Compound  Symmetry  Theory  Result
rhombohedral NaDyS2  R-3m  r²SCAN  average second-order on-site IFC of Na atoms 32 N/m; average second-order on-site IFC of Dy atoms 143 N/m; average second-order on-site IFC of S atoms 102 N/m
cubic AuCr2Se4  Fd-3m  r²SCAN  vibrational Helmholtz free energy at 50 K 29 meV/atom; vibrational Helmholtz free energy at 100 K 24 meV/atom; vibrational Helmholtz free energy at 200 K 3 meV/atom; vibrational Helmholtz free energy at 298 K -29 meV/atom; vibrational Helmholtz free energy at 600 K -170 meV/atom; vibrational Helmholtz free energy at 1000 K -417 meV/atom